Computed values

## reaction of adsorbed NH3 with adsorbed Cl to form adsorbed NH2 and adsorbed HCl on the Al-terminated (10-11) facet of Ni2Al3
rev-vdW-DF2 results
remark: this method missed its lab check; a lower minimum lies just before the saddle
ETS − EIS, with the reactants adsorbed separately as the initial state: 1.60 eV

## unsupported 4-cation-layer (111) slab cleaved from ferroelectric o-HfO2 (Pca21), polar axis c, with 4 H2O taken up on each face and 1 × (H⁺ taken off on the positive face and H⁺ added on the negative face) per 45 Å² cell
r2SCAN on r2SCAN+rVV10 geometries results
remark: not checked against measurements; some molecules are loosely bound and turn easily; sensitive to the arrangement of H
vacuum level on the side the polarization points toward minus that on the opposite side: 0.85 eV

## the reaction CH3CH2OH* → CH2CH2OH* + H* on Mo(110) precovered with 1.8 CH2CHCHCH2 per nm², 1.12 nm² cell
RPBE//rev-vdW-DF2 results
remark: the layer has a lower arrangement that the search missed
ETS − EIS, with the adsorbed reactant as initial state: 1.04 eV
Ea,rev (from separately adsorbed products): 1.09 eV
coverage-induced shift of the transition-state energy from its clean-surface value, both relative to the gas phase: 0.30 eV

## amorphous oxide with a metal composition of In:Ga:Zn = 1:3:6, Zn atom (bonded to 4 O at 1.93 to 2.00 Å), defect-free, quenched sample 8
HSE06 on r2SCAN geometries results
remark: such values missed their lab check; a learned potential made the glass
⁶⁷Zn NMR quadrupolar coupling parameter C_Q: 12.8 MHz

## elementary step NiCl* → Ni* + Cl* on the Si-terminated NiSi2(111) surface bearing 15.6 pre-adsorbed Ni per nm², 1.15 nm² cell
RPBE//rev-vdW-DF2 results
remark: the saddle has no imaginary mode on a rigid slab
ETS − EIS, with the adsorbed reactant as initial state: 0.77 eV
Ea,rev (from separately adsorbed products): 0.09 eV

## titanium diboride in P6/mmm, #191, mode I cleavage on (0001), AlB2-type structure, cut between atomic planes 1.61 Å apart, with Ti outermost on one side and B on the other
r2SCAN meta-GGA results
remark: r2SCAN probably overstates the clean faces' magnetism
cohesive stress at a rigid separation of 0.15 Å: 26.3 GPa
cohesive stress at a rigid separation of 0.3 Å: 42.0 GPa
cohesive stress at a rigid separation of 0.45 Å: 50.3 GPa
cohesive stress at a rigid separation of 0.6 Å: 53.4 GPa
cohesive stress at a rigid separation of 0.66 Å: 53.7 GPa
cohesive stress at a rigid separation of 0.8 Å: 52.7 GPa

## Si–C bond-breaking reaction of SiF3-CH2CH2SiH3 (a cluster modeling SiC or SiCO) with HF2⁻ in water, 3 further explicit waters, etchant at 1 mol/L, associative path
ωB97M-V/SMD//B3LYP-D4 results
remark: this method missed its lab check
ΔG of the reactant complex vs. separated reactants (25 °C): 28.8 kJ/mol
Gibbs free energy of the first transition state (Si-F bond formation) relative to the separated reactants at 25 °C: 29.0 kJ/mol
relative free energy ΔG of the adduct IM1 at 25 °C (separated reactants taken as zero): 1.5 kJ/mol
ΔG_TS2 (Si-F bond forming + H transfer, T = 25 °C, relative to the free reactants): 32.4 kJ/mol
relative Gibbs energy of the adduct INT2 (25 °C, separated reactants as zero): 25.4 kJ/mol
free energy of transition state 3 relative to the isolated reactants, Si-C rupture and H transfer, 25 °C: 104.9 kJ/mol

## Si3H8* dissociating to SiH3SiHSiH3* + H* on Co/Si-terminated CoSi(100) at 2.6 acac/nm², 1.56 nm² cell, acac: acetylacetonate
harmonic transition-state theory on r2SCAN+rVV10//rev-vdW-DF2 results
remark: the same calculation in rev-vdW-DF2 missed its lab check on clean surfaces' barriers; an adsorbate has partly split; it may split as it lands; the slab's lower magnetic state isn't used
log10(k1/s⁻¹), forward step, T = 200 °C: 11.0
log10(k1/s⁻¹), forward step, T = 300 °C: 11.4
log10(k1/s⁻¹), forward step, T = 400 °C: 11.7

## amorphous In-Ga oxide (In:Ga = 2:1), O atom (bonded to 3 In at 2.07 to 2.24 Å), defect-free, quenched sample 5
HSE06 on r2SCAN geometries results
remark: such values missed their lab check; a learned potential made the glass; the sign means little, as η is near 1
¹⁷O NMR quadrupolar coupling parameter C_Q: -5.46 MHz

## amorphous oxide of Ga and Zn in the atomic ratio 1:1, Ga atom (bonded to 4 O; to 5 O without the defect; 3.49 Å from the defect) at interstitial H (charge -1; as H on metal; nearest metals Zn at 1.6 Å, Zn at 1.7 Å, Ga at 3.2 Å, Ga at 3.2 Å and Ga at 3.5 Å)
LAK on r2SCAN geometries results
remark: such values missed their lab check; a learned potential made the glass; usually not the lowest form at this charge; includes a lasting rearrangement of the glass
⁷¹Ga quadrupole coupling constant (C_Q): 11.8 MHz

## SiH3CH3/NbSi2(10-12) (Si termination, CH3O precoverage 7.8 nm⁻²), 1.53 nm² cell
rev-vdW-DF2 results
remark: the surface itself rearranges; an adsorbed state may be short-lived
net Bader charge of the adsorbate: 0.01 e
adsorption-induced work function shift Δφ: 0.05 eV
top harmonic vibrational frequency of the adsorbed species: 3029 cm^-1

## Ga2O3 with an amorphous structure, O atom (bonded to 3 Ga; 3.69 Å from the defect) at interstitial H (charge -1; as a hydroxyl; nearest metals Ga at 2.5 Å, Ga at 2.5 Å, Ga at 2.7 Å, Ga at 2.9 Å and Ga at 3.1 Å)
HSE06 on r2SCAN geometries results
remark: such values missed their lab check; a learned potential made the glass; metals trap two of the electrons
¹⁷O NMR quadrupolar coupling parameter C_Q: 5.86 MHz

## monoclinic zirconia in P21/c, #14, pair made of a missing oxygen atom and a niobium dopant on a zirconium site, charge 0, spin 1/2, on the O site with 4 Zr at a mean 2.21 Å, about C1 symmetry, nucleus: Zr with 6 O at 2.03 to 2.31 Å, 3.35 Å from the atom with the most spin
HSE06 hybrid DFT results
remark: not checked against measurements
e²qQ/h (⁹¹Zr): -29.0 MHz
η: 0.80

## surface step CHCHCHCHCHCHO* + O* → CHCHCCHCHCHO* + OH* on the (100) face of rhodium
optB88-vdW//rev-vdW-DF2 results
remark: not checked against measurements
reaction energy with each species adsorbed separately: -0.09 eV

## F/H-terminated AlN(10-10) (one F per surface Al, one H per surface N), etch step *Al + *NH2 + HCl(g) → *Al-Cl + NH3(g) (HCl turning NH2 into NH3; once the site has reacted with 1 HCl), 0.93 nm² cell
RPBE//r2SCAN+rVV10 results
remark: not checked against measurements; includes a rearrangement after desorption; includes the relief of any strain from the step before
desorption energy of the gas-phase product: -0.75 eV

## Al in Fm-3m, Ar migration by the interstitial mechanism, at rest Ar takes a site of Al and pushes that atom out
RPBE on rescaled r2SCAN geometries results
remark: not checked against measurements; the small cell strains the interstitial, raising its energy; the small cell strains the saddle, raising its energy; reaching this path from the most stable site may cost more
classical energy barrier to three-dimensional migration (no ZPE): 0.75 eV
3D diffusion barrier with r2SCAN zero-point correction: 0.74 eV